Simulation summary

Task: estimate the r2SCAN with HSE06 band edges result for a substitutional antimony atom (Sb_Ge) in type-II clathrate germanium (Fd3̄m) (site 32e at 0.22 0.22 0.22, in the growth that favours it most).
Answer: defect formation energy ΔHD,q (q = +1, EF = EV) -0.64 eV and defect formation energy ΔHD,q (q = 0, EF = EV) 0.76 eV

Q: What does hybrid DFT (HSE06) give for a random alloy of Ba2LaNb0.75Bi0.25O6 (C2/m)?
A: The calculated E_gap is 4.04 eV.

Q: What does hybrid DFT (HSE06) give for an aluminum–titanium defect pair (Al_Mg–Ti_Mg) in MgO (magnesia)?
A: The (2+/3+) defect level above the top of the valence band is 2.65 eV, the (2+/3+) defect level below the bottom of the conduction band is 3.89 eV, the (1+/2+) defect level above the top of the valence band is 4.55 eV, the (1+/2+) defect level below the bottom of the conduction band is 1.99 eV, the (0/1+) defect level above the top of the valence band is 6.40 eV and the (0/1+) defect level below the bottom of the conduction band is 0.14 eV.

Q: What does DFT (r2SCAN) give for Ti₂Mo₂C₃ (C2/m)?
A: The ΔEf is -0.62 eV atom⁻¹.

Task: estimate the DFT (r2SCAN) result for the (100) facet of BaTi₂O₅ (barium dititanate) (Pnma) (top layer Ba, then O and O).
Answer: surface energy per unit area 0.80 J/m2

Q: What does DFT (r2SCAN) give for the (010) facet of NaAg₃O₂ (Ibam) (top layer half a layer of Ag, then O, from the bulk band edges)?
A: The valence band maximum below the vacuum level is 5.18 eV.

Q: What does hybrid DFT (HSE06) give for the (001) facet of Bi₃NbO₇ (C222₁) (top layer Bi₂O₃, then O, from the bulk band edges)?
A: The E_vac − E_CBM is 2.13 eV.

Task: estimate the DD-RSH-CAM result for In on Cd's site in Rb2Cd(SeO3)2 (R-3m).
Answer: (1-/1+) defect level above the top of the valence band 5.21 eV and (1-/1+) defect level below the bottom of the conduction band 2.29 eV

Task: estimate the r2SCAN+U result for the (100) facet of double perovskite CaFeTi₂O₆ (top layer Ca₂Fe₂O₄, then 3 O, from the bulk band edges).
Answer: E_vac − E_CBM 2.32 eV

Q: What does hybrid DFT (HSE06) give for a random alloy of B0.967Ga0.033P (P63mc)?
A: The calculated E_gap is 1.71 eV.

Task: estimate the DFT (r2SCAN) result for a self-trapped electron polaron in BaPt₂S₃ (P4₁2₁2) (remark: no self-trapped carrier was found).
Answer: trapping energy 0.00 eV

Q: What does DFT (r2SCAN) give for the (010) facet of BiScO₄ (P2/c) (top layer 2 O, then Bi)?
A: The surface relaxation Δz of the outer O atoms (relative to the slab center, outward positive) is 0.03 angstrom.

Q: What does DFT (r2SCAN) give for the (110) facet of LiCa₂C₃H (P4/mbm) (top layer Ca, then C, from the bulk band edges)?
A: The E_vac − E_CBM is 1.65 eV.

Q: What does r2SCAN+rVV10 give for the (101̄1) facet of CaMg₂Sb₂ (P3̄m1) (top layer Mg, then Sb)?
A: The surface relaxation Δz of the outer Mg atoms (relative to the slab center, outward positive) is -0.32 angstrom.

Task: estimate the r2SCAN with HSE06 band edges result for an interstitial hydrogen atom (Hᵢ) in rhombohedral dysprosium oxyfluoride (remark: 4f levels left out).
Answer: (1-/1+) defect level above the top of the valence band 3.81 eV and (1-/1+) defect level below the bottom of the conduction band 2.85 eV

Q: What does r2SCAN with HSE06 band edges give for a native silicon interstitial (Siᵢ) in chalcopyrite BeSiAs₂?
A: The 0–0 transition energy for electron capture starting from charge state +1 is 0.93 eV and the Franck–Condon shift for electron capture at charge +1 is 0.72 eV.

Task: estimate the r2SCAN+rVV10 result for In(TeO₃)Br (P2₁/c).
Answer: energy per unit area required to peel a layer from the bulk 22.9 meV/Å², E_exf per atom 47 meV/atom, monolayer ionization potential 7.13 eV and electron affinity (EA) of a single layer 3.34 eV

Task: estimate the hybrid DFT (HSE06) result for a random alloy of SrGa3AlO7 (C2/c).
Answer: calculated E_gap 4.62 eV

Q: What does r2SCAN+rVV10 with HSE06 band edges give for selenium substituting for arsenic (Se_As) in Ca₄As₃ (Pbam) (site 8i at 0.16 0.18 0.23) (remark: further charges may be stable)?
A: The zero-phonon transition energy for hole capture by the q = 0 defect is 0.84 eV, the lattice reorganization energy λ (h⁺ capture, initial q = 0) is 0.53 eV, the ⟨ħω⟩ (h⁺ capture, initial q = 0) is 22 meV, the lower bound on the Huang–Rhys factor S for hole capture in charge state 0 is 24.0 and the ΔEb (classical, nonradiative hole capture, q = 0) is 0.04 eV.

Task: estimate the hybrid DFT (HSE06) result for the (001) facet of Hf₂NiRuSb₂ (I4̄2d) (top layer Ni (out of NiRu), then Hf₂Sb₂, from the bulk band edges).
Answer: valence band maximum below the vacuum level 4.21 eV

Q: What does hybrid DFT (HSE06) give for C on N's site next to Hf on Si's site in beta-Si3N4 (P63/m) (remark: some electrons of C_N–Hf_Si(-2) may be the host's own)?
A: The (2-/1-) defect level above the top of the valence band is 5.37 eV and the (2-/1-) defect level below the bottom of the conduction band is 0.41 eV.

Task: estimate the r2SCAN with HSE06 band edges result for Ni on Sn's site in SrSnO3 (Cmcm) (in the growth that favours it most) (remark: further charges may be stable).
Answer: defect formation energy ΔHD,q (q = +1, EF = EV) 0.78 eV, defect formation energy ΔHD,q (q = 0, EF = EV) 1.79 eV, defect formation energy ΔHD,q (q = -1, EF = EV) 3.96 eV and defect formation energy ΔHD,q (q = -2, EF = EV) 6.62 eV

Q: What does r2SCAN with HSE06 band edges give for aluminum substituting for silicon (Al_Si) in RbBaScSi₃O₉ (P2₁/c) (site 4e at 0.25 0.75 0.82, in the growth that favours it most) (remark: further charges may be stable)?
A: The defect formation energy ΔHD,q (q = 0, EF = EV) is 1.93 eV and the defect formation energy ΔHD,q (q = -1, EF = EV) is 3.80 eV.

Q: What does DFT (r2SCAN) give for the (10-1) surface of Ca2InRhO6 (P21/c) (ending in O over O, O and Ca2InRh, from the bulk band edges)?
A: The E_vac − E_CBM is 5.30 eV.

Task: estimate the PBE0 result for a magnesium–hydrogen defect pair (Mg_Zr–Hᵢ) in monoclinic zirconium dioxide (remark: the host may rearrange around Mg_Zr–H_i(+1)).
Answer: (1-/1+) defect level above the top of the valence band 1.48 eV

Q: What does DFT (r2SCAN) give for the (100) surface of Y3Ru4Ge13 (Pm-3n) (ending in YGe2 (out of Y2Ge5) over 2 Ge)?
A: The work function is 3.94 eV.

Task: estimate the r2SCAN+rVV10 with HSE06 band edges result for phosphorus substituting for silicon (P_Si) in SiSeS (C2/m).
Answer: 0–0 transition energy for electron capture starting from charge state +1 1.62 eV, Franck–Condon shift for electron capture at charge +1 0.45 eV, mean energy of the phonons coupled to electron capture by a center of charge +1 35 meV, lower limit on the Huang–Rhys factor for electron capture by a center of charge +1 12.8, classical electron capture barrier ΔEb (initial charge +1) 0.77 eV and free-to-bound emission peak (radiative electron capture, initial q = +1) 1.17 eV

Q: What does r2SCAN+rVV10 with HSE06 band edges give for Sb on Se's site in Ba2TeSe2 (I4/mmm) (remark: further charges may be stable)?
A: The no. of unpaired e⁻ (charge +3) is 0.00, the no. of unpaired e⁻ (charge +1) is 2, the no. of unpaired e⁻ (charge 0) is 1 and the no. of unpaired e⁻ (charge -1) is 0.00.

Task: estimate the r2SCAN+rVV10 with HSE06 band edges result for oxygen substituting for phosphorus (O_P) in Ba₃Sn₂P₄ (P2₁/c) (site 4e at 0.07 0.68 0.2, in the growth that favours it most) (remark: further charges may be stable).
Answer: defect formation energy with EF halfway between the VBM and CBM 1.70 eV

Task: estimate the r2SCAN with HSE06 band edges result for calcium substituting for lanthanum (Ca_La) in La₂O₂(SO₄) (lanthanum oxysulfate) (C2/c) (remark: further charges may be stable).
Answer: no. of unpaired e⁻ (charge +2) 1, no. of unpaired e⁻ (charge +1) 0.00 and no. of unpaired e⁻ (charge -1) 0.00

Task: estimate the r2SCAN+rVV10 result for the (0001) facet of WSeS (tungsten sulfoselenide) (P3̄m1) (top layer Se, then W, Se and S).
Answer: work of cleavage 25.7 meV/Å² and mean of the two principal surface stresses (tension positive) 0.0 N/m

Q: What does DFT (r2SCAN) give for the (101̄2) facet of Ba₃Hf₂TiO₉ (P3̄m1) (top layer half a layer of O, then Ba₃Hf₂TiO₃, from the bulk band edges)?
A: The valence band maximum below the vacuum level is 6.36 eV.